Task: estimate the r²SCAN result for a neutral Pt vacancy (site 2 of 3) in Pt2AgSe4 (P2/m) (28-atom cell, from the pure elements).
Answer: defect formation enthalpy ΔHf 2.22 eV

Task: estimate the HISS result for the (010) face of La3RuSn (P21/m) (3.6 Å thick) (remark: doubtful: it includes the strain energy of another functional's geometry).
Answer: surface energy per unit area 0.91 J/m²

Q: What does r²SCAN give for Cl substituting for S (site 3 of 3) in La3CuSiS7 (P63) (1 in 28)?
A: The substitution energy E_sub is 1.01 eV.

Task: estimate the r²SCAN result for Mn substituting for Ta in TaIrSi (Pnma) (1 in 8).
Answer: substitution energy E_sub 1.14 eV

Q: What does GGA-PBEsol give for Mg2SnSiAs4 (I-4)?
A: The directionally averaged hole effective mass (harmonic mean) is 0.236 m_e, the Hill-averaged shear modulus GH is 24.10 GPa, the Young's modulus E in the Hill approximation is 63.30 GPa, the highest Gamma-point phonon wavenumber of the calculated cell is 377.3 cm-1, the mixing energy relative to MgSiAs2 and MgSnAs2 in the I-42d structure is 2.436 meV/atom and the Hill-averaged Poisson ratio is 0.313.

Task: estimate the r2SCAN+D3(BJ) result for the (110) surface of Nb5Ru (P4/mmm) (9.1 Å film).
Answer: electron work function 4.43 eV

Task: estimate the r²SCAN result for Mg2RuSn (P63/mmc).
Answer: a-axis lattice constant 4.544 Å and lattice parameter c 8.631 Å

Q: What does PBEsol+DMFT give for Ta4Cr3WN4 (I4mm)?
A: The largest lasting magnetic moment of any d shell in the paramagnetic regime is 0.198 μ_B, the maximum instantaneous local moment of a d shell is 1.933 μ_B and the mass enhancement m*/m is 1.153.

Task: estimate the GGA-PBEsol result for substitutional oxygen on the fluorine site (OF) in FHSr (P4/nmm) (1/8 substitution) (remark: doubtful: the moment doesn't fit the electron count, so bands are partly filled on this k-mesh).
Answer: computed largest energy gap near the Fermi level 2.627 eV and computed E_LUMO − E_HOMO 0.000 eV

Task: estimate the LDA result for InMg6Sn (P4/mmm) (remark: doubtful).
Answer: D(E) averaged from about 0.4 eV below to about 0.4 eV above EF 0.427 states/eV per atom

Q: What does WC give for the (11-20) face of BaBr6Ca2 (P-31m) (14.7 Å thick)?
A: The valence band maximum below the vacuum level is 6.95 eV.

Task: estimate the HSE result for substitutional aluminum on the gallium site (AlGa) in Ga2In6O8Pt (Fm-3m) (1/4 substitution).
Answer: computed largest energy gap near the Fermi level 1.679 eV and computed E_LUMO − E_HOMO 1.679 eV

Task: estimate the r²SCAN result for ZrTi2TaN4 (P2/m).
Answer: D(E) averaged from about 0.4 eV below to about 0.4 eV above EF 0.401 states/eV per atom

Task: estimate the HSE result for the (100) face of ordered ZnSn0.5Ge0.5As2 (I-4) (8.6 Å thick).
Answer: surface energy per unit area 0.87 J/m²

Q: What does GGA-PBEsol give for the (110) surface of Zr3Zn4In2 (C2/m) (7.9 Å film)?
A: The surface energy per unit area is 1.76 J/m².

Task: estimate the HSE result for Al2B6N5P3 (P3m1).
Answer: formation enthalpy -0.54 eV atom⁻¹

Task: estimate the GGA-PBEsol result for substitutional zinc on the aluminum site (ZnAl) in ordered In0.8Al0.2P0.8As0.2 (I-4m2) (1/5 substitution).
Answer: substitution energy E_sub 1.20 eV

Q: What does HSE give for the (010) face of Br3CsIn (P-1) (7.5 Å thick)?
A: The computed smallest direct gap is 3.796 eV.

Task: estimate the PET-MAD-S 1.6 (machine-learned potential) result for a neutral silicon vacancy (VSi) (site 3 of 5) in GeSi2 (P-4m2) (silicon-rich, 48 atoms/cell).
Answer: defect formation enthalpy ΔHf 3.33 eV

Q: What does LDA give for the (010) face of CSe5Y6 (C2/m) (11.9 Å thick)?
A: The D(E) averaged from about 0.2 eV below to about 0.2 eV above EF is 0.628 states/eV per atom.

Task: estimate the GGA-PBEsol result for MoRhTaTi (F-43m).
Answer: formation enthalpy -0.47 eV atom⁻¹

Q: What does GGA-PBEsol give for the (010) surface of ScZr2Bi (Cmcm) (10.4 Å film)?
A: The electron work function is 3.09 eV.

Q: What does r2SCAN+SOC give for the (11-20) face of BaPdZn2 (R3m) (4.4 Å thick) (remark: doubtful: it includes the strain energy of another functional's geometry)?
A: The surface energy per unit area is 0.75 J/m².

Task: estimate the r²SCAN result for AgAuCs10O4Te2 (I4/mmm).
Answer: density 4.576 g cm⁻³, mean nearest-neighbour distance 2.776 Å, a-axis lattice constant 8.475 Å, lattice parameter c 19.73 Å, average bond length from Ag to its 2 closest atoms 2.011 Å and average bond length from Au to its 2 closest atoms 2.012 Å